r²SCAN+rVV10 run on Cl6 Ga1 Tl2 Y1 in #148 finished: EFG Vzz (Tl) = 6.43 ×10²¹ V/m², Tl quadrupolar asymmetry parameter ηQ = 0.00, EFG Vzz (Y) = 0.61 ×10²¹ V/m², Y quadrupolar asymmetry parameter ηQ = 0.00, EFG Vzz (Ga) = 1.56 ×10²¹ V/m², Ga quadrupolar asymmetry parameter ηQ = 0.00